Simulation summary

| compound | space group | case | theory | remark | result |
|---|---|---|---|---|---|
| (2×1) Si(001) with H termination everywhere else | - | band of the bend of GeH bonded to Ge and two Si (2 modes per cell) at the reacting site after the step AsH3(g) → AsH2* + H* (at the two atoms of one dimer (bare Ge and bare Ge)), 2.4 nm² surface cell | PBEsol | the product may have lower forms | intensity-weighted harmonic frequency ΣI_iω_i/ΣI_i 539 cm-1 |
| 4H-SiC | - | complex formed by a Ti substitutional on Si and a C-on-Si antisite (TiSi–CSi), 4H polytype, charge 0, C1 symmetry, local vibrational mode: the 3rd highest of 5 found about its light atoms, in a phonon gap | RPBE at r2SCAN's lattice | its lab check passed, but had no case like this; the defect has a further local mode, which wasn't calculated | mode frequency (harmonic) 707 cm-1 |
| InGaZnO4 | P2/m, monoclinic | complex formed by an O interstitial and an Al substitutional on Zn (O_{i}–Al_{Zn}), Ga and Zn ordered in rows, charge +1, C1 symmetry, local vibrational mode: the 4th highest of 4, mostly of atoms other than the defect's O and Al | r2SCAN | its lab check passed, but had no case like this; may lie within the host's longitudinal optical band | mode frequency (harmonic) 706 cm-1 |
| OH-covered monoclinic HfO2(-111) (2.3 terminal OH nm⁻², 2.3 bridging OH nm⁻²) | - | band of the W-O stretch of O bonded to W (mixed with the bend of OH bonded to two Hf; one mode per cell) at the reacting site after the step O-H* + WF6 → O-WF5* + HF, 1.3 nm² surface cell | PBEsol | such values missed their lab check in r2SCAN+rVV10; the product may have lower forms | harmonic normal-mode frequency 970 cm-1 |
| alpha-quartz SiO2 | P3221, trigonal | complex formed by H in an interstitial position and a missing O atom (H_{i}–v_{O}), charge +1, C1 symmetry, local vibrational mode: the 2nd highest of 2 found about its light atoms, a bend or wag of H across its bond to Si, in a phonon gap | HSE06 at r2SCAN's lattice | its lab check passed, but had no case like this; further local modes may be missing; may lie within the host's longitudinal optical band | mode frequency (harmonic) 892 cm-1 |
| (0001)-oriented α-Al2O3 with a hydroxylated surface (15.3 bridging OH sites/nm²) | - | band of the antisymmetric Mo-F stretch of F bonded to Mo (mixed with the skeletal bend at Al bonded to six O; one mode per cell) at the reacting site after the step O-H* + O-MoF5* → (O)2MoF4* + HF (earlier: MoF6 binds at O-H and loses F as HF), 1.4 nm² surface cell | rev-vdW-DF2 | such values missed their lab check in r2SCAN+rVV10; the product may have lower forms; less sure, as it couples to atoms that were held | harmonic normal-mode frequency 438 cm-1 |
| β-Si3N4(0001) with surface densities of 6.0 nm⁻² for NH2 and 6.0 nm⁻² for NH | - | band of the bend of NH bonded to two Si (2 modes per cell) at the reacting site before the step N-H* + Si(nPr)Cl3 → N-Si(nPr)Cl2* + HCl, 1.5 nm² surface cell | rev-vdW-DF2 | such values missed their lab check in r2SCAN+rVV10 | intensity-weighted harmonic frequency ΣI_iω_i/ΣI_i 1186 cm-1 |
| HfZrO4 | Pc, monoclinic | N substitutional on O (NO), polar orthorhombic phase, Hf and Zr in alternate (001) planes, charge +3, at a 3-fold site of O, C1 symmetry, local vibrational mode: the 2nd highest of 2, mainly a stretch of O-N | PBEsol at r2SCAN's lattice | its lab check passed, but had no case like this; the structure may be metastable in r2SCAN; may lie within the host's longitudinal optical band | mode frequency (harmonic) 810 cm-1 |